When Zn replacing Ga in wurtzite GaN (P63mc, #186) (site fraction 1/18) is calculated with MACE-MPA-0 (machine-learned potential), the substitution energy is 1.13 eV.
When the (100) surface plane of Si2CN4 (Aea2, #41) (film thickness 5.5 Å) is calculated with DFT (PBEsol), the electron affinity is 2.89 eV.
When a nanosheet of SbAsP2 (P1, #1) (layer count 3) is calculated with DFT-LDA, the calculated band gap is 0.00 eV.
We ran DFT (PBE) on the (100) surface plane of HfTiO4 (I-4m2, #119) (film thickness 3.9 Å) and found that its ionization energy is 7.22 eV.